Computed values

When the reaction GeH3CH3(g) → GeH2CH3* + H* (dissociative adsorption) at two bonded surface atoms (bare Si and bare Si) on otherwise H-covered Si(110) (1.25 nm² cell) is calculated with r2SCAN+rVV10, the TS distance between the Ge and Si atoms that become bonded is 3.00 Å, the TS distance between the H and Si atoms that become bonded is 1.59 Å, the R(Ge-H) in the transition-state geometry, bond broken is 1.85 Å and the lower limit of the transition-state imaginary frequency is 178 cm⁻¹.